{"formula": "amorphous 4:2:3 indium-gallium-zinc oxide", "case": "In atom (neighbours O at 2.10, 2.20, 2.21, 2.27, 2.31 and 2.54 Å; nearest metal Ga at 3.05 Å; 4.62 Å from the defect) at an O vacancy (charge +1; the missing O was bonded to 2 In and 2 Zn; nearest metals In at 2.0 Å, Zn at 2.2 Å, Zn at 2.6 Å, In at 3.2 Å and In at 3.5 Å)", "xc": "HSE06 on r2SCAN geometries", "remark": "not checked against measurements; a learned potential made the glass; it may ionize in a larger cell; this method's Ga and In couplings were 30 to 70% too small in two measured radicals; the isotropic part lacks core polarization; this form is never the stable one in HSE06", "a_iso(¹¹⁵In) [MHz]": 319, "principal hyperfine parameter Aii of ¹¹⁵In (smallest in magnitude) [MHz]": 317, "A_mid(¹¹⁵In) (hyperfine principal value of intermediate magnitude) [MHz]": 318, "strongest principal hyperfine coupling to the indium-115 nucleus [MHz]": 321}
{"formula": "Si(111), with one OH on each top Si atom", "case": "recoil ejection of H from the surface, kick along the outward normal to the H atom, which has 1 H-O bond to the surface and lies 0.01 Å below the highest atom, 1.15 nm² cell at 0 K", "xc": "RPBE on r2SCAN geometries", "remark": "the same calculation in r2SCAN missed its lab check on differences between elements' cohesive energies", "energy cost of removing a neutral hydrogen atom with all atomic positions fixed [eV]": 4.12}
{"formula": "the gas-phase dissociation AlMe(NMe3) → Al(NMe3) + CH3", "xc": "ωB97M-V//ωB97X-D3(BJ)", "remark": "not checked against measurements", "energy required to break the bond at T = 0 K [eV]": 3.08}
{"formula": "clean Mo(110)", "case": "ordered monolayer of the thiol C4H10S (R-SH → RS* + ½ H2, R = butyl), 3.58 molecules per nm², 1 per cell", "xc": "rev-vdW-DF2", "remark": "not checked against measurements", "grafting energy per molecule from the vapour onto the ungrafted surface (favourable when negative) [eV]": -2.79, "monolayer formation energy per unit area from the uncoated surface and the gas (negative if favourable) [eV/nm²]": -10.0, "surface work function prior to functionalisation [eV]": 4.84}
{"formula": "one Fe atom on a suspended graphene membrane with two adjacent carbon atoms missing", "xc": "rev-vdW-DF2 on r2SCAN+rVV10 geometries", "remark": "not checked against measurements; may not be converged; leaving the opening costs more", "energy barrier for passing through the monolayer from the landing site [eV]": 0.23}
{"formula": "diffusion of the W vacancy along the (211) twin boundary in C11b WSi2", "xc": "DFT (r2SCAN)", "remark": "not checked against measurements; may depend on the cell's width", "energy barrier to migration along [12̄0] [eV]": 3.85, "energy barrier to migration along [215̄] [eV]": 3.85, "lowest-direction migration energy relative to bulk [eV]": -2.55, "migration barrier in the easiest direction minus the bulk's, plus the segregation energy [eV]": -3.09}
{"formula": "one F atom filling a single Ru vacancy 4.2 Å beneath the Al/Ru-terminated (110) facet of RuAl", "case": "F relaxes off the site", "xc": "rev-vdW-DF2", "height of F relative to the top atomic plane of the clean surface [Å]": -5.10, "off-site relaxation distance of fluorine [Å]": 0.88, "F–Al NN distance [Å]": 1.99, "Bader charge on F [e]": -0.95, "maximum host-atom displacement [Å]": 0.07}
{"formula": "unsupported 5-cation-layer ZrO₂ (111) slab cleaved from the monoclinic P21/c phase", "case": "at +1.5% biaxial strain, bare", "xc": "one-shot HSE06 on r2SCAN+rVV10 orbitals and geometries", "remark": "not checked against measurements", "γ_surf (mean of both faces, relative to the equally strained crystal) [J m-2]": 1.30, "total energy minus that of the strain-free bulk P21/c structure [meV per cation]": 426.9, "bulk energy difference ΔE (equally strained parent crystal minus unstrained monoclinic P21/c) [meV per cation]": 13.3}
{"formula": "zinc-blende InP", "sg": "F-43m", "case": "Ga on P's site, net spin 3 μB at charge +1 and 2 μB at charge 0", "xc": "HSE06 + one-dimensional multiphonon theory", "remark": "the same atoms are lower as another defect; the spin is unsure; from an extrapolated curve; other routes probably dominate; such values missed their lab check badly, and real capture can be far faster", "direct multiphonon electron capture cross-section at 300 K, charge state +1 [cm²]": 8.5e-20, "direct multiphonon electron capture cross-section at 150 K, charge state +1 [cm²]": 1.3e-21, "direct multiphonon electron capture cross-section at 450 K, charge state +1 [cm²]": 5.1e-19, "nonradiative electron capture coefficient at 300 K, direct multiphonon emission, for a center initially in charge state +1 [cm³/s]": 3.5e-12, "thermal activation energy of σn near 300 K, electron capture at q = +1 [eV]": 0.13}
{"formula": "Sn substituting for Ti at the (011) twin boundary in C54 TiSi2", "case": "3.53 solute atoms per nm², with a the shortest axis and c the longest", "xc": "DFT (r2SCAN)", "minimum Sn-Si distance [Å]": 2.82, "minimum Sn-Ti distance [Å]": 3.07, "Q_Bader of solute Sn [e]": 0.35, "Δδn (normal expansion, relative to clean GB) [Å]": 0.22}
{"formula": "amorphous 2:1:2 indium-gallium-zinc oxide", "case": "O atom (bonded to 1 In, 1 Ga and 1 Zn at 1.88 to 2.09 Å), defect-free, quenched sample 1", "xc": "DFT (r2SCAN)", "remark": "such values missed their lab check; a learned potential made the glass", "electric quadrupole coupling constant C_Q of the O-17 nucleus [MHz]": 4.30, "EFG tensor asymmetry": 0.59}
{"formula": "4H-silicon carbide", "case": "F_{C}–N_{C} center, 4H polytype, charge +1, spin 1/2, on the hexagonal site of C and the quasi-cubic site of C, about C1 symmetry, nucleus: C with 4 Si at 1.86 to 1.90 Å, 1.86 Å from the atom with the most spin", "xc": "DD-PBE0 on HSE06 geometries", "remark": "this charge is never the stable one", "carbon-13 contact hyperfine coupling [MHz]": 31.0, "dipolar part of the ¹³C hyperfine interaction, (A∥ − A_iso)/2 [MHz]": 4.18, "N↑ − N↓ in the atom's Voronoi cell [electrons]": 0.054}
{"formula": "gaseous HfEt⁻", "case": "triplet, anion of: ethylhafnium", "xc": "ωB97X-D3(BJ)", "remark": "more diffuse functions might bind the anion more; the ion is at best metastable", "Hirshfeld charge of the hafnium atom [e]": -0.56, "charge on the ethyl moiety from Hirshfeld population analysis [e]": -0.44, "Hirshfeld spin on Hf": 1.93, "Hirshfeld spin density on the ethyl group": 0.07}
{"formula": "amorphous InGaZnO₄ (a-InGaZnO₄)", "case": "O atom (bonded to 1 Ga and 3 Zn; 3.92 Å from the defect) at interstitial H (charge -1; as H on metal; nearest metals Zn at 1.7 Å, Zn at 1.8 Å, Ga at 3.0 Å, Ga at 3.0 Å and Zn at 3.2 Å)", "xc": "HSE06 on r2SCAN geometries", "remark": "such values missed their lab check; a learned potential made the glass; usually not the lowest form at this charge", "electric quadrupole coupling constant C_Q of the O-17 nucleus [MHz]": 3.19}
{"formula": "reaction CH₃NC* + O* → CH₂NC* + OH* on the Co(0001) surface", "xc": "harmonic transition-state theory on rev-vdW-DF2", "remark": "this method missed its lab check on barriers", "log10(kf/s⁻¹) at 200 °C, per site at unit coverages": 0.6, "log10(kf/s⁻¹) at 300 °C, per site at unit coverages": 2.4, "log10(kf/s⁻¹) at 400 °C, per site at unit coverages": 3.7, "log10 kb (s⁻¹ per site, unit coverages) at 300 °C": 8.9}
{"formula": "SiH3(NEt2) adsorbed on Ru(0001), with a full layer of H in fcc hollows", "case": "coverage 0.99 per nm², intact", "xc": "r2SCAN+rVV10", "shortest bond length between an Si atom of the adsorbate and an Ru atom of the surface [Å]": 2.38, "shortest bond length between an H atom of the adsorbate and an Ru atom of the surface [Å]": 1.66, "largest Si-H bond length change upon adsorption [Å]": 0.241, "largest Si-N bond length change upon adsorption [Å]": 0.039, "largest C-N bond length change upon adsorption [Å]": 0.016}
{"formula": "hydroxylated (1̄11) surface of monoclinic HfO₂ with 2.3 terminal and 2.3 bridging OH groups per nm²", "case": "N atom (bonded to 2 C and Si; accepting an H bond from O) of intact adsorbed SiMe2(NMe2)2, coverage 0.76 per nm²", "xc": "PBEsol ΔSCF on r2SCAN+rVV10 geometries", "remark": "its lab check passed, but had no case like this", "N 1s binding energy (referenced to the vacuum level of the adsorbate-free surface, calibrated to one measured line) [eV]": 403.93}
{"formula": "Cl at the Σ9 symmetric tilt grain boundary with [11̄0] tilt axis and (221) habit plane in fcc Cu", "case": "one solute atom per 0.77 nm²", "xc": "DFT (PBEsol)", "remark": "only its sign in r2SCAN was checked against measurements", "ΔW_sep per solute atom (Rice-Wang), solute at the most stable site of either fracture surface, negative for embrittlement [eV]": -3.14}
{"formula": "amorphous 2:2:1 indium-gallium-zinc oxide", "case": "In atom (bonded to 5 O; 3.27 Å from the defect) at interstitial H (charge +1; as a hydroxyl; nearest metals In at 2.4 Å, In at 2.6 Å, Ga at 2.7 Å, In at 3.1 Å and In at 3.3 Å)", "xc": "DFT (r2SCAN)", "remark": "such values missed their lab check, which had only other elements; a learned potential made the glass; includes a lasting rearrangement of the glass; the sign means little, as η is near 1", "¹¹⁵In quadrupolar coupling constant C_Q [MHz]": 185, "EFG tensor asymmetry": 0.93}
{"formula": "added Rh atom in a-Ta₂N", "case": "relaxed from the largest voids, mean over sites", "xc": "DFT (r2SCAN)", "remark": "a learned potential made the glass", "atoms-in-molecules (AIM) charge on Rh in its relaxed site [e]": -1.25, "volume enclosed by the zero-flux surfaces around Rh at its equilibrium site [Å³]": 19.2, "magnetic moment of Rh at rest [μB]": 0.0, "nearest-neighbor distance of Rh in the relaxed structure [Å]": 2.32}
{"formula": "Al+Ta co-substituted ZrO₂ with the tetragonal P42/nmc structure (cation-site fractions: 6.25% Al, 6.25% Ta)", "case": "clamped to the polar phase's (001) plane at 0% biaxial strain, in its own lowest orientation, one quasi-random Zr28Al2Ta2O64 cell", "xc": "r2SCAN+rVV10", "remark": "not checked against measurements; the tetragonal cell is distorted, and is tetragonal only on average", "ε∞ (mean)": 4.98}
{"formula": "intermediate in the aqueous oxidation of the Si-Si bond of Si(SiH3)2(OH)-SiH3 (a cluster model of silicon) by HO2⁻", "case": "2 further explicit waters, etchant at 1 mol/L, multistep oxidation; at this point: adduct", "xc": "ωB97M-V/SMD//B3LYP-D4", "Si-Si Wiberg bond order (bond to the leaving group)": 0.72, "central Si atomic charge (IAO) [e]": 0.77, "IAO charge on the leaving Si [e]": 0.21}
{"formula": "polar orthorhombic Hf₀.₅Zr₀.₅O₂ (space group 29) with a cation-site C fraction of 12.5%", "case": "stress-free, one quasi-random Hf14Zr14C4O64 cell, single domain, axis 1 the long one and 3 along the polarization as counted from fluorite", "xc": "DFT (r2SCAN)", "remark": "not checked against measurements", "elastic stiffness constant C44 [GPa]": 56, "elastic stiffness constant C55 [GPa]": 61, "elastic stiffness constant C66 [GPa]": 74}
{"formula": "SiH⁺ formation from gas-phase SiHCl (e⁻ + SiHCl → SiH⁺ + Cl + 2e⁻)", "xc": "CCSD(T)//ωB97X-D3(BJ)", "remark": "not checked against measurements", "thermochemical threshold at 0 K [eV]": 12.30}